RPBE//rev-vdW-DF2 predicts that Ni(acac)2 adsorbed on Ni/Si-terminated NiSi(111) precovered with 3.9 I per nm² (1.54 nm² cell, acac: acetylacetonate) (remark: the same calculation in rev-vdW-DF2 missed its lab check on clean surfaces; it binds differently on the clean surface) has a change in adsorption energy from the clean surface (positive if weaker) of 1.67 eV. LAK on r2SCAN geometries gives a Zn atom (bonded to 4 O at 1.92 to 2.02 Å) in amorphous In-Ga-Zn oxide (In:Ga:Zn = 10:1:1) (defect-free, quenched sample 6) (remark: such values missed their lab check; a learned potential made the glass) a quadrupole coupling C_Q of ⁶⁷Zn of -17.9 MHz. r2SCAN+rVV10 predicts that Ti_3 on unpassivated Ge(100) p(2×2) (buckled-dimer reconstruction) (lowest form found, including any reaction with the surface) (remark: this method missed its lab check; an atom lies within the surface; it reacts with the surface, and a lower structure may well be missing) has an energy per atom relative to the bulk metal of -0.11 eV and a binding energy per atom against free atoms (positive if bound) of 4.98 eV. rev-vdW-DF2 predicts that the band of the antisymmetric Si-O stretch of O bonded to C and Si (mixed with the O-C stretch of CH3 bonded to O; one mode per cell) at the reacting site after the step O-H* + SiPh(OMe)3 → O-SiPh(OMe)2* + MeOH on hydroxylated (101) face of α-cristobalite SiO₂ with 4.9 OH nm⁻² present as single silanols (1.6 nm² cell) (remark: not checked against measurements; the product may have lower forms) has an infrared intensity (per cell, field normal to the surface) of 2.7 km/mol. HSE06 hybrid DFT gives Tc(Ge) in rutile GeO₂ (space group P4₂/mnm, no. 136) (charge -1, spin 1, about D2h symmetry, nucleus: Ge with 6 O at 1.84 to 1.92 Å, 3.46 Å from the atom with the most spin, mean of 4 alike) (remark: the isotropic part lacks core polarization) an isotropic ⁷³Ge hyperfine coupling a of -5.07 MHz and an axial ⁷³Ge hyperfine coupling b (A∥ = a + 2b) of -0.19 MHz. DD-PBE0 on HSE06 geometries gives N(O)–Al(Si) in zircon (O₄SiZr) (charge +3, spin 1/2, about C1 symmetry, nucleus: Zr with 8 O at 2.08 to 2.65 Å, 3.44 Å from the atom with the most spin) a quadrupole coupling eQVzz/h of ⁹¹Zr of -42.8 MHz and a net spin on the atom (in its Voronoi cell) of 0.012 electrons. r2SCAN meta-GGA predicts that Ge_3≡Ge• with added OH near the interface of GeO₂ on Ge(001) (0.8 Å into the Ge from interface 1) (remark: one site in one model; the site was built around H, so may be tight; a lower structure may be missing; not checked against measurements) has a binding energy (positive if bound) relative to a free OH radical (charge 0 before and after) of 3.53 eV, a binding energy (positive if bound) relative to a free OH radical (Fermi level at the VBM of Ge) of 3.39 eV, a binding energy (positive if bound) relative to a free OH radical (Fermi level at mid-gap of Ge) of 3.26 eV and a binding energy (positive if bound) relative to a free OH radical (Fermi level at the CBM of Ge) of 3.12 eV. HSE06 hybrid DFT gives Ni(Y) in cubic O₃Y₂ (on the Y site with 6 O neighbours at a mean 2.28 Å, net spin 1 μB at charge -2 and 0 μB at charge -3, in a metastable form at charge -3) (remark: it has rearranged away from the named sites; a lower electronic state was found; one charge would lose its carrier to a band; such energies were too low in their lab check) a vertical photoionization energy (electron release from charge -3) of 1.39 eV. r2SCAN on r2SCAN+rVV10 geometries gives the adsorbed product of the step GaMe3 → GaMe2* + Me* on clean Al(111) (coverage 0.91 per nm²) (remark: the product may have lower forms) a work function with the adsorbate of 4.11 eV. ωB97M-V//r2SCAN+rVV10 gives N2O adsorbed on bare monoclinic HfO2(001) (coverage 0.95 per nm², intact) (remark: the surface is metastable, as it has a lower form) an adsorption energy (negative if bound) of -0.85 eV. r2SCAN meta-GGA predicts that an Sb atom occupying an Ta site in amorphous TaB₂ (mean over sites) (remark: not checked against measurements; a learned potential made the glass; only 2 sites gave a value; sites were chosen for an easy hop of the host's atom) has an activation energy of the vacancy hop relative to Ta's own (barrier difference less binding) of -2.03 eV. HSE06//r2SCAN+rVV10 gives the reaction HBr(g) → HBr(surface, split or whole) on initially bare anatase TiO2(001), after adsorbing 10.9 HBr per nm² (1.28 nm² cell) (remark: not checked against measurements; a lower structure may exist; a rebuilt layer, which a real surface needn't reach; the starting surface has a lower form) a mean reaction energy (from zero up to this coverage) of -0.71 eV and a mean reaction energy (from 7.0 per nm² up to this coverage) of -0.14 eV. r2SCAN on HSE06 geometries predicts that Zn(Ti) in antiferrodistortive O₃SrTi (charge -1, spin 1/2, about C1 symmetry, nucleus: O with 1 Ti at 1.82 Å, 1 Zn at 2.05 Å and 4 Sr at 2.68 to 2.84 Å, 2.93 Å from the atom with the most spin, mean of 2 alike) (remark: this charge is never the stable one; some of the distortion may be the host's own; in a test radical the isotropic part was over 25% off the all-electron value) has an isotropic ¹⁷O hyperfine coupling a of -4.29 MHz and an axial ¹⁷O hyperfine coupling b (A∥ = a + 2b) of -2.62 MHz. r2SCAN meta-GGA predicts that Ir_i in amorphous GeSe₂ (charge -1, mean over cells' lowest sites) (remark: a learned potential made the glass; the guest binds to a flaw of the glass in some cells) has a Bader charge of Ir of -0.09 e and a net spin moment of 0.0 μB. DD-RSH-CAM gives Ru on Al's site in InAl3P4 (space group P-43m) (an ordered alloy) an emission width at 300 K (electron capture at charge +1) of 0.28 eV. r2SCAN+rVV10 predicts that a free-standing ZrO₂ slab (parent phase: tetragonal P42/nmc, orientation: (101), cation layers: 6) (indexed on a 3.6 × 3.6 × 5.2 Å cell, bare, doped with 1 Ce for Zr per 45 Å² cell, dopants in the outermost cation layer) (remark: not checked against measurements; the k-mesh can miss a band edge) has an ionisation energy (face near the dopants) of 6.79 eV, an ionisation energy (far face) of 7.14 eV, an electron affinity (face near the dopants) of 4.76 eV, an electron affinity (far face) of 5.11 eV and a computed band gap (counting any surface states) of 2.0 eV. BEEF-vdW on rev-vdW-DF2 geometries gives an ordered monolayer of the phosphonic acid C4H11O3P (R-PO(OH)2 → RPO3* + H2, R = butyl) on clean Ta(110) (3.72 molecules per nm², 2 per cell) (remark: this kind of calculation missed its lab check; such changes were mostly too negative) a change in work function on coating of -2.56 eV. G0W0@ωB97X-D3(BJ)//ωB97X-D3(BJ) predicts that gaseous Si(OtBu)2 (name: bis(tert-butoxo)silicon) has a binding energy of occupied level 1 (counted from the highest, with levels of like energy grouped) of 8.7 eV, a binding energy of occupied level 2 (counted from the highest, with levels of like energy grouped) of 10.4 eV, a binding energy of occupied level 3 (counted from the highest, with levels of like energy grouped) of 10.8 eV, a binding energy of occupied level 4 (counted from the highest, with levels of like energy grouped) of 11.2 eV, a binding energy of occupied level 5 (counted from the highest, with levels of like energy grouped) of 11.6 eV and a binding energy of occupied level 6 (counted from the highest, with levels of like energy grouped) of 12.7 eV. ωB97X-V gives the transition state of the gas-phase ligand exchange MoOCl4 + Al(N(CH3)2)3 → MoO(N(CH3)2)Cl3 + Al(N(CH3)2)2Cl (singlet path) a Mo-Cl distance (breaking bond) of 2.63 Å, a Mo-Cl Mayer bond order (breaking bond) of 0.60, a Al-N distance (breaking bond) of 2.01 Å, a Al-N Mayer bond order (breaking bond) of 0.53, a Mo-N distance (forming bond) of 2.21 Å and a Mo-N Mayer bond order (forming bond) of 0.61. LAK on r2SCAN geometries gives an O atom (bonded to 2 In, 1 Ga and 1 Zn; 3.41 Å from the defect) at interstitial H (charge -1; as a hydroxyl; nearest metals Zn at 2.2 Å, Ga at 2.2 Å, In at 2.7 Å, Zn at 2.8 Å and Ga at 3.1 Å) in amorphous indium gallium zinc oxide with an atomic ratio of In:Ga:Zn = 1:2:1 (remark: such values missed their lab check; a learned potential made the glass; metals trap two of the electrons, and in HSE06 such forms are almost never as stable as charge +1) a quadrupole coupling C_Q of ¹⁷O of -0.68 MHz. GGA-PBEsol gives W randomly substituted for Al in Al₃Sc (space group Pm3̄m, no. 221) (5.8 per 100 lattice sites, or 8% of the Al sites) a density of 3.97 g/cm³ and a volume change from the perfect crystal with as many sites (uncertain by 0.5 points or more) of 0.1 %. RPBE ΔSCF on r2SCAN+rVV10 geometries predicts that a surface N atom (bonded to 5 Ta, and to Mo of the adsorbate; 0.6 Å below the adsorbate-free surface's top heavy atom) beside reacted MoOCl4 (split into Cl4Mo (on N and Ta) and O (on Ta)) on bare cubic TaN(100), distorted (coverage 0.65 per nm²) (remark: its lab check passed, but had no case like this; the thin slab distorts; the surface is metastable, as it has a lower form; the slab is probably too thin, so it may be 0.4 eV off; other products may be lower) has a core-level N 1s binding energy (from the Fermi level, calibrated to one measured line) of 398.13 eV and a core-level N 1s binding-energy shift (relative to the substrate's own line) of -0.32 eV. RPBE on r2SCAN+rVV10 geometries gives a shorted capacitor of polar (Pca21) Hf0.5Zr0.5O2 (001) on Ti-ended TiN(111) and under Au(111) (8 cation planes thick, ordered alloy, rock-salt TiN and fcc Au strained to fit the film, abrupt single-domain model, polarization counted from cubic fluorite, polarized toward the top interface) (remark: not checked against measurements; an electrode reconstructed) an out-of-plane electric field in the film (negative if it opposes the polarization) of 11.9 MV/cm. rev-vdW-DF2 predicts that Pd_5 cluster on β-Si₃N₄(101̄0) with 4.5 NH₂ and 4.5 NH groups per nm² (lowest form found, unreacted with the surface) (remark: the same calculation in r2SCAN+rVV10 missed its lab check; may include a change of the surface itself) has a binding energy per atom against isolated adatoms (positive if bound) of 0.84 eV and an energy to detach one atom as an isolated adatom of 1.33 eV. RPBE on r2SCAN geometries predicts that Bi_i in amorphous TiN (relaxed from the largest voids, mean over sites) (remark: the same calculation in r2SCAN missed its lab check; a learned potential made the glass; other atoms move most in some hops; single hops understate the barrier to diffusion) has a barrier of the easiest single hop of 2.04 eV and a solution energy at the easiest hop's saddle (against bulk Bi) of 4.41 eV. r2SCAN meta-GGA gives IrSi (space group Pnma, no. 62) (MnP-type structure, axes b < a < c, in shear on (001) along [010], other stresses relaxed) a distance between the Ir-Si neighbours that the load stretches most (at 13% shear strain) of 2.676 Å, a distance between the Ir-Si neighbours that the load stretches most (at 14% shear strain) of 2.716 Å and a distance between the Ir-Si neighbours that the load stretches most (at 17.5% shear strain) of 2.796 Å. HISS gives interstitial oxygen near the interface between amorphous HfO₂ and the underlying amorphous In₂O₃ (2.3 Å into the amorphous In2O3 from interface 2, bonded to 1 In + 1 O at charge +2, bonded to 3 In at charge -2, Fermi level at the VBM of amorphous In2O3, against O2 molecules) (remark: one site in one model; the defect moves or rebonds away from this site; not converged with the cell's size; its depth differs with its charge; not checked against measurements) a formation energy (charge -1) of 3.92 eV and a formation energy (charge -2) of 6.02 eV. PBEsol on r2SCAN geometries predicts that Li(Nb) in NNb (space group P6̄m2, no. 187) (rich limits set by the pure elements or spontaneous vacancies, ignoring other compounds) (remark: not checked against measurements) has a solution energy (Nb-rich, Li from bulk Li) of 2.29 eV and a solution energy (N-rich, Li from bulk Li) of -0.37 eV. LAK on r2SCAN geometries gives an O atom (bonded to 2 In, 1 Ga and 1 Zn; 3.51 Å from the defect) at an O vacancy (charge 0; the missing O was bonded to 2 In and 2 Zn; nearest metals Zn at 1.5 Å, In at 1.9 Å, In at 2.3 Å, Zn at 2.3 Å and Zn at 3.5 Å) in amorphous indium gallium zinc oxide with an atomic ratio of In:Ga:Zn = 3:1:1 (remark: such values missed their lab check; a learned potential made the glass; it may ionize in a larger cell) a quadrupole coupling C_Q of ¹⁷O of -1.29 MHz. ωB97M-V//ωB97X-D3(BJ) predicts that the gas-phase reaction WCl5 + Si(NH2)(OSiH3)3 → W(NHSi(OSiH3)3)Cl4 + HCl (second reactant: a molecular model of an amino group on oxide; surface modeled: silicon oxynitride) (remark: not checked against measurements; strong spin-orbit coupling is left out) has an activation enthalpy at 298 K (from separated reactants, doublet path) of -1.8 kJ/mol. PBEsol ΔSCF on r2SCAN geometries predicts that Zr(Sc)–Mg(Sc) in cubic O₃Sc₂ (space group Ia3̄, no. 206) (charge 0, on the Sc site with 6 O at 2.12 Å and the Sc site with 6 O at 2.08 to 2.16 Å, atom: Mg with 6 O at 2.09 to 2.17 Å, part of the defect) (remark: such values missed their lab check, which had only other elements; the frozen core may make Mg's shifts 10 to 20% too large) has a core-level Mg 2p binding-energy shift (relative to Mg on Sc's site at charge -1) of 0.30 eV. r2SCAN meta-GGA gives the 14 non-hydroxyl O atoms (those within 4 Å of the defect) at interstitial H (charge +1; as a hydroxyl; nearest metals Ga at 2.3 Å, Ga at 2.4 Å, Ga at 2.7 Å, Ga at 2.9 Å and Ga at 3.0 Å) in amorphous oxide of Ga and Zn in the atomic ratio 5:1 (remark: not checked against measurements; a learned potential made the glass; without the cell's charged background, about 0.2 eV higher per unit of positive charge) a mean initial-state O 1s binding-energy shift (relative to the same atoms without the defect) of 0.08 eV.